Computed values

r2SCAN gives NiPt7Sn8 (P-3m1) a mixing enthalpy with respect to P63/mmc PtSn and P63/mmc NiSn of 0.686 meV atom⁻¹.